| compound | symmetry | case | method | remark | result |
|---|---|---|---|---|---|
| bare (010) face of beta-phase Ga₂O₃ | - | reaction GaCl3* + DME(g) → GaCl3(DME)* (DME = 1,2-dimethoxyethane) at a top Ga atom (originally bonded to 3 O), 1.37 nm² supercell | ωB97M-V//r2SCAN+rVV10 | not checked against measurements; a state may be metastable; the surface is metastable, as it has a lower form | reaction energy of the ligand's uptake -1.22 eV |
| non-crystalline In-Ga oxide of metal composition In:Ga = 1:5 | - | O atom (neighbours Ga at 1.84 Å (which has 4 O), Ga at 1.88 Å (6 O), Ga at 1.98 Å (6 O)), defect-free melt-quenched model 3, after rearrangement to a lower-energy configuration, 1 eV broadening, energies calibrated against the measured peak of ZnO | LAK with a full core hole on r2SCAN geometries | not checked against measurements; a learned potential made the glass | peak cross-section of the O K-edge absorption (1st of 2 peaks) 0.92 Mb; peak cross-section of the O K-edge absorption (2nd of 2 peaks) 1.15 Mb |
| MoS2 | - | recoiling Mo atom, 2H polytype, bonded to 6 S, 150-atom cell at 0 K, at r2SCAN+rVV10's lattice, kicked along [-1 0.73 0.27 -0.02], 55° from pointing at a bonded neighbour, on a line that passes 0.8 Å from the Mo atom 3.1 Å ahead, one trajectory after a recoil of 42.8 eV | r2SCAN molecular dynamics | - | time of the highest potential energy 93.5 fs; distance of the struck atom from its site (at the highest potential energy) 3.35 Å; closest Mo-Mo approach in the cell 1.66 Å; closest Mo-S approach in the cell 1.83 Å; closest S-S approach in the cell 1.79 Å |
| amino-functionalized (001) facet of monoclinic-phase HfO₂, carrying 3.8 NH₂ bridges and 3.8 OH bridges per nm² | - | surface Hf atom (bonded to 5 O and N, and to F of the adsorbate; 1.1 Å below the adsorbate-free surface's top heavy atom; Hf-O 2.08 to 2.32 Å, Hf-N 2.23 Å, Hf-adsorbate F 1.97 Å) beside reacted ClF3 (split into ClF (with no bond to the surface) and 2 × F (on Hf)), adsorbate coverage of 0.95 per nm² | HSE06 ΔSCF on r2SCAN+rVV10 geometries | its lab check passed, but had no case like this; the surface is metastable, as it has a lower form; other products may be lower; less sure for a transition metal in a compound | core-level Hf 4f7/2 binding-energy shift (relative to the substrate's own line) 0.33 eV |
| 3C-SiC | F-43m | Al on Si's site next to Al on Si's site, 3C polytype, charge -1, spin 1/2, about C2v symmetry, nucleus: Si with 4 C at 1.85 to 1.89 Å, 3.57 Å from the atom with the most spin, mean of 4 alike | DD-PBE0 on HSE06 geometries | - | net spin on the atom (in its Voronoi cell) -0.001 electrons |
| HfZrO4 | Pc | Sr on Hf's site, net spin 1 μB at charge -1 and 0 μB at charge -2 | DD-r2SCAN | one charge is never the lowest (negative U); such values missed their lab check | vertical emission energy if radiative (electron capture at charge -1) 3.24 eV |
| gas-phase ligand exchange Al(N(CH₃)₂)3 + Si₂H₆ → AlH(N(CH₃)₂)2 + CH₃N(CH₃)SiH₂SiH₃ | - | - | transition-state theory with Eckart tunneling on ωB97M-V//ωB97X-D3(BJ) | not checked against measurements | log10 of the rate constant in cm³ molecule⁻¹ s⁻¹ (100 °C, high-pressure limit) -17.7; log10 of the rate constant in cm³ molecule⁻¹ s⁻¹ (200 °C, high-pressure limit) -17.1; log10 of the rate constant in cm³ molecule⁻¹ s⁻¹ (300 °C, high-pressure limit) -16.8; log10 of the rate constant in cm³ molecule⁻¹ s⁻¹ (400 °C, high-pressure limit) -16.5 |
| non-crystalline Ga-Zn oxide of metal composition Ga:Zn = 1:2 | - | O atom (neighbours Ga at 1.87 Å (which has 4 O), Zn at 1.96 Å (4 O), Zn at 2.03 Å (4 O), Zn at 2.12 Å (4 O); 2.69 Å from the defect) at an O vacancy (charge +2; the missing O was bonded to 1 Ga and 2 Zn; nearest metals Zn at 2.3 Å, Zn at 2.6 Å, Ga at 2.9 Å, Zn at 3.1 Å and Zn at 3.1 Å) | LAK ΔSCF on r2SCAN geometries | not checked against measurements; a learned potential made the glass; without the cell's charged background, about 0.2 eV higher per unit of positive charge | core-level O 1s binding-energy shift (relative to its element's mean in the defect-free film) 0.67 eV |
| NTa | P-62m | bound B–vacancy pair, with the vacancy on the Ta site,, energetically preferred inequivalent Ta site, B surrounded by 2 N, with vacancy formation, μ(B) set by B₂H₆ giving off H₂, removed Ta relative to the element | PBEsol on rescaled r2SCAN geometries | not checked against measurements | solution energy (without zero-point energy) 3.99 eV; solution energy (with zero-point energy from r2SCAN) 3.66 eV |
| V_N carrying 2 extra H atoms near the Al₂O₃/GaN(0001) heterointerface | - | 6.2 Å deep in GaN, interface 2, N-face (000-1) GaN/Al₂O₃ | HISS | one site in one model; the same calculation in HSE06 missed its lab check | transition level above valence band of GaN (+1/-1) 3.71 eV |
| amorphous InGaZnO4 | - | In atom (bonded to 4 O; to 5 O without the defect; 2.57 Å from the defect) at an O vacancy (charge +2; the missing O was bonded to 1 In, 1 Ga and 2 Zn; nearest metals Zn at 2.2 Å, Zn at 2.4 Å, Ga at 2.5 Å, In at 2.6 Å and Ga at 3.5 Å) | DFT (r2SCAN) | not checked against measurements; a learned potential made the glass; without the cell's charged background, about 0.2 eV higher per unit of positive charge; with the core hole its sign may differ | initial-state In 1s binding-energy shift (relative to its element's mean in the defect-free film) 0.73 eV; initial-state In 1s binding-energy shift (relative to the same atom without the defect) 0.38 eV |
| non-crystalline SnO₂ | - | one Ar atom, at one cell's bottleneck, in a ring of 5 Sn and 5 O atoms, centred 1.1 Å from the nearest atom of the undisturbed glass, closest contact Ar to O 2.54 Å | r2SCAN+rVV10 | not checked against measurements; a learned potential made the glass; bonds of the glass change; a lower path may be missing | barrier to permeation (highest point of the easiest path through the glass, relative to the free gas) 4.96 eV; barrier to diffusion (highest point of the easiest path through the glass, relative to the lowest site) 3.10 eV; zero-point correction to the barrier to permeation 0.03 eV |
| wurtzite AlN | P6₃mc | Sb dopant on a N site (Sb_{N}), charge +1, spin 1/2, about C3v symmetry, nucleus: Al with 4 N at 1.87 to 2.12 Å, 1 Sb at 2.55 Å and 3 Al at 2.61 Å, 2.55 Å from the atom with the most spin | r2SCAN on HSE06 geometries | - | quadrupole coupling eQVzz/h of ²⁷Al 12.5 MHz; net spin on the atom (in its Voronoi cell) 0.083 electrons |
| second intermediate in the aqueous cleavage of the Si-Si bond of SiH(OH)-SiH2 in the ring SiH(OH)(SiH2)5 (a cluster model of amorphous silicon) by HF2⁻ | - | 3 further explicit waters, etchant at 1 mol/L, associative path; at this point: with the bond broken and a new group on the center | ωB97M-V/SMD//B3LYP-D4 | - | intrinsic atomic orbital charge on the central Si 1.27 e; intrinsic atomic orbital charge on the leaving Si -0.30 e; Si-F Wiberg bond order (new bond) 0.58 |
| an extra Zr atom in amorphous Ru37Ta37N26 | - | relaxed from the largest voids, mean over sites | DFT (r2SCAN) | a learned potential made the glass | Bader charge of Zr (at rest) 1.85 e; Bader volume of Zr (at rest) 11.8 Å³; magnetic moment of Zr (at rest) 0 μB; distance from Zr to its nearest atom (at rest) 2.11 Å |
| non-crystalline In-Zn oxide of metal composition In:Zn = 2:1 | - | In atom (bonded to 5 O; 3.01 Å from the defect) at interstitial H (charge -1; as a hydroxyl; nearest metals Zn at 2.5 Å, Zn at 2.7 Å, In at 2.7 Å, In at 3.0 Å and In at 3.0 Å) | DFT (r2SCAN) | such values missed their lab check, which had only other elements; a learned potential made the glass; the structure isn't a minimum in HSE06; it may ionize in a larger cell; metals trap two of the electrons, and in HSE06 such forms are almost never as stable as charge +1; includes a lasting rearrangement of the glass; the sign means little, as η is near 1 | quadrupole coupling C_Q of ¹¹⁵In 165 MHz; field-gradient asymmetry η 0.99 |